Simulation summary

* ZnCd$_{2}$MgTe$_{4}$ [Pmm2, #25], neutral Zn vacancy (VZn), 32-atom cell, from the pure elements: GAM (remark: doubtful: it includes the strain energy of another functional's geometry) formation energy E$_{f}$ 2.0 eV
* CrIr [P4/mmm], (110) surface, 13.1 Å film: r2SCAN (remark: doubtful: the run may have ended in a false, metastable or unconverged electronic or spin state) electron work function 4.9 eV
* BaAg2BSe4 [I-42m], (100) surface, 10.2 Å film: HSE06 (remark: doubtful: it includes the strain energy of another functional's geometry) specific surface energy 0.4 J m⁻²
* GeSi3C [Cm]: PBEsol electronic density of states near the Fermi level (within about 0.4 eV) 0.143 states/eV per atom
* HgScRbF$_{6}$ [P312, #149], O dopant on a F site (OF), 16.7% O: r2SCAN+rVV10 total spin moment per cell 1 μB, maximum local spin moment 0.881 μB
* Al$_{3}$Au$_{2}$NiZrSc$_{2}$ [Amm2, #38], (010) slab, 18.7 Å film: r2SCAN electronic density of states near the Fermi level (within about 0.2 eV) 0.585 states/eV per atom
* Ti2Ru3Ga [P4/mmm], neutral Ru vacancy (next to 8 Ti), 24-atom cell, from the pure elements: r2SCAN formation energy E$_{f}$ 3.2 eV
* OsBaTeO$_{6}$ [P312, #149], neutral Li interstitial (Li$_{\mathrm{i}}$), 27-atom cell: AM05 (remark: doubtful) theoretical largest spacing between adjacent energy levels near the Fermi level 0.505 eV
* Nb$_{2}$ZrHfN$_{4}$ [P$\bar{1}$, #2], S dopant on a N site (SN) (next to 1 Hf, 3 Nb and 2 Zr), 1 in 16: SevenNet-0 (machine-learned potential) substitution energy E$_{sub}$ 1.6 eV
* Hf$_{3}$CaN$_{4}$ [P6$_{3}$/mmc, #194], Zr dopant on a Hf site (ZrHf) (site 1 of 2), 16.7% Zr: r2SCAN lattice parameter a 3.233 Å, c-axis lattice parameter 21.76 Å, average distance from the impurity site to the 6 nearest atoms 2.320 Å, volumetric strain based on volume per atom 0.547 %
* RuTa, (010)-oriented film, about 10 Å thick, with Co for the outermost Ru: optB86b-vdW+SOC magnetic moment per atom 0.2 μB per atom
* In$_{3}$Cd$_{2}$ZnP$_{3}$Se$_{3}$ [Cm, #8]: M06-HF theoretical energy gap 6.1 eV
* H2VO3 [C2/c], Ta substituting for V, 12.5% Ta: r2SCAN+D3(BJ) lattice parameter a 10.61 Å, cell length b 3.764 Å, c-axis lattice parameter 6.102 Å, mean dopant–nearest-neighbour distance 1.823 Å, volumetric strain based on volume per atom 0.671 %
* Sc$_{2}$SbS [R3m, #160], (11$\bar{2}$0) slab, 5.6 Å film: mBEEF electron work function 3.9 eV
* NiPt$_{4}$Ba$_{2}$Ge$_{3}$ [P$\bar{4}$m2, #115], neutral Pt vacancy (VPt) (site 1 of 3), 30-atom cell, from the pure elements: PBEsol formation energy E$_{f}$ 1.4 eV
* RhRu$_{5}$ [C2/m, #12], neutral Rh vacancy (VRh), 36-atom cell, Rh-rich: HSE06 (remark: doubtful: it includes the strain energy of another functional's geometry) formation energy E$_{f}$ 2.9 eV
* Au$_{2}$RhY [I4/mmm, #139]: LDA (remark: without LO-TO splitting) highest Γ-point phonon frequency 197 1/cm
* Ga6P5Sb [Cm], (010) surface, 11.7 Å film: PBEsol EA 4.4 eV
* Al$_{3}$NiCoRh [P4mm, #99]: PBEsol electronic density of states near the Fermi level (within about 0.2 eV) 0.448 states/eV per atom, near-E$_{F}$ spin polarization 11.84 %, Hill-averaged shear modulus G$_{H}$ 95.47 GPa, aggregate Young's modulus Y (VRH) 245.3 GPa, elastic stiffness coefficient c$_{11}$ 275.7 GPa, elastic stiffness coefficient c$_{12}$ 141.3 GPa
* SnPd$_{2}$La$_{2}$ [P4/mbm, #127]: r2SCAN+SOC (remark: doubtful: it includes the strain energy of another functional's geometry) enthalpy of formation -1.0 eV/atom
* HfSc$_{5}$N$_{4}$, (100)-oriented film, about 13 Å thick (on the ordered crystal's own axes), with Bi for the outermost Sc: PBEsol mean distance to the closest neighbouring atom 2.223 Å, thickness between the outermost atoms 13.95 Å, first-neighbor distance from a substitutional site to the film's host atoms 2.139 Å
* FeBi$_{2}$TiO$_{6}$ [R3, #146]: r2SCAN maximum local spin moment 3.496 μB
* CaLa3Fe4O12 [Pm], neutral O vacancy (site 7 of 8), 40-atom cell: r2SCAN maximum change in position of a host atom 0.184 Å
* MnCsBr$_{3}$ [P6$_{3}$/mmc, #194], neutral Br vacancy (VBr), 30-atom cell: N12 (remark: not the ground state) total spin moment per cell 29 μB, maximum local spin moment 4.249 μB
* LiNbO3-type ZnTiO3 [R3c], Ir substituting for Ti, 1 in 8: HSEsol theoretical E$_{LUMO}$ − E$_{HOMO}$ 1.539 eV, total spin moment per cell 1 μB
* Zn4Al3 [P63/m], neutral Zn vacancy (next to 3 Al and 9 Zn), 28-atom cell, Al-rich: MS-PBEl (remark: doubtful: it includes the strain energy of another functional's geometry) formation energy E$_{f}$ 0.2 eV
* BiAlBa$_{2}$O$_{6}$ [Fm$\bar{3}$m, #225], W dopant on a Bi site (WBi), 1 in 4: r2SCAN theoretical largest spacing between adjacent energy levels near the Fermi level 1.106 eV, theoretical E$_{LUMO}$ − E$_{HOMO}$ 0.000 eV
* BaSr2Hf3O9 [P4/mmm], Ta substituting for Hf (site 1 of 2), 1 in 6: HSE06 theoretical largest spacing between adjacent energy levels near the Fermi level 4.352 eV, theoretical E$_{LUMO}$ − E$_{HOMO}$ 0.000 eV
* Zn$_{2}$RhTa [P4mm, #99], neutral Zn-on-Rh antisite defect (ZnRh), 32-atom cell: HSE06 electronic density of states near the Fermi level (within about 0.4 eV) 0.343 states/eV per atom
* Fe$_{3}$Ti$_{2}$Zr [P4/mmm, #123], (110) slab, 4.2 Å film: r2SCAN (remark: doubtful) specific surface energy 1.9 J m⁻²
* AlGaBAs$_{3}$ [Imm2, #44], (100) slab, 3.8 Å film: HSE06 theoretical minimum direct band gap 2.065 eV
* WMo3Se6Te2 [Imm2], neutral W-on-Te antisite, 24-atom cell, from the pure elements: r2SCAN (remark: doubtful: it includes the strain energy of another functional's geometry) formation energy E$_{f}$ 4.9 eV